r2SCAN+rVV10 predicts that InLaRb₂Br₆ (space group P2₁/c) has a hull distance of 63 meV/atom, a cohesive energy of 3.58 eV per atom and a crystal density of 3.95 g/cm^3. r2SCAN+U gives K₂NiWO₁₀P₂ (space group P4₁2₁2) a G of 47.6 GPa, a modulus of elasticity of 119 GPa, a ν of 0.25, a crystal density of 4.00 g/cm^3, a bulk modulus under hydrostatic loading of 80.9 GPa and a Ranganathan–Ostoja-Starzewski anisotropy index of 0.10.